Simulation summary

(OH + H)/Si0.5Ge0.5(100) (Si–OH and Ge–H on each dimer, alternate sides of the row), surface Ge atom (bonded to O, 2 Si and Ge; 3.0 Å below the adsorbate-free surface's top heavy atom) beside intact adsorbed RuO4, at a coverage of 0.82/nm² by r2SCAN ΔSCF on r2SCAN+rVV10 geometries (remark: its lab check passed, but had no case like this; one random arrangement of the alloy; a 3p hole stands in for the 3d one; at best metastable, as a reacted form is lower; a bond of the surface opens) -> Ge 3d5/2 BE (vs. E_vac of the adsorbate-free surface, one-point calibration to experiment) 34.27 eV, Ge 3d5/2 chemical shift referenced to the substrate's own Ge 3d5/2 line 0.96 eV, Ge 3d5/2 XPS shift due to initial-state effects, measured from the substrate's own peak 0.82 eV, Ge 3d5/2 XPS shift due to final-state effects, measured from the substrate's own peak 0.14 eV
Ge(100)-p(2×2) (clean, buckled dimers), surface Ge atom (bonded to 3 Ge, and to F of the adsorbate; 0.7 Å below the adsorbate-free surface's top heavy atom) beside intact adsorbed WF6, at a coverage of 0.78/nm² by HSE06 ΔSCF on r2SCAN+rVV10 geometries (remark: its lab check passed, but had no case like this; partly dissociated, with a bond stretched by over 18%; a 3p hole stands in for the 3d one) -> Ge 3d5/2 BE (vs. E_vac of the adsorbate-free surface, one-point calibration to experiment) 34.35 eV, Ge 3d5/2 chemical shift referenced to the substrate's own Ge 3d5/2 line 0.53 eV